First-principles data

| Crystal | Symmetry | Theory | Remark | Result |
|---|---|---|---|---|
| film of pyrite-type ruthenium ditelluride (100) on cubic lead selenide (100) | - | r2SCAN+rVV10 | - | W_sep 0.496 J/m^2; smallest cross-interface atomic separation 3.27 Å; interfacial dipole shift -0.0127 eV |
| antiperovskite Sr3BiN(110)/cubic silicon(110), fit 4 | - | r2SCAN+rVV10 with HSE06 band edges | - | valence band offset ΔE_v (positive if lower in Si) 0.256 eV; conduction band offset ΔE_c (positive if lower in Si) -0.135 eV |
| tetragonal hafnium oxide (001)/cubic potassium hexachloroplatinate (100) | - | r2SCAN+rVV10 with HSE06 band edges | - | valence band offset ΔE_v (positive if lower in K2PtCl6) -0.835 eV; conduction band offset ΔE_c (positive if lower in K2PtCl6) 2.55 eV |
| wolframite indium niobate (110)/tetragonal copper aluminum disulfide (110) | - | r2SCAN+rVV10 with HSE06 band edges | - | valence band offset ΔE_v (positive if lower in CuAlS2) -2.49 eV; conduction band offset ΔE_c (positive if lower in CuAlS2) -0.754 eV |
| Ti3SnO8 | Cmmm | r2SCAN meta-GGA | - | shear elastic modulus 112 GPa; E 290 GPa |
| orthorhombic zirconium monosilicide (111) contact to cubic zirconia(111) | - | r2SCAN+rVV10 with HSE06 band edges | this method failed a lab check: a barrier's change between two metals on one substrate | Schottky barrier Φ_n 0.774 eV; Schottky barrier Φ_p 4.22 eV |
| film of tetragonal InGaP2(100) [zincblende (110)] on monoclinic AlGa3N4(010) [wurtzite (11-20)] | - | r2SCAN+rVV10 | - | W_sep 1.33 J/m^2; smallest cross-interface atomic separation 1.76 Å; interfacial dipole shift 0.459 eV |
| Zn in Cu at 450 K | - | r2SCAN meta-GGA | - | grain boundary segregation free energy -0.124 eV; most negative segregation energy -0.183 eV; solute misfit volume 1.91 Å^3 |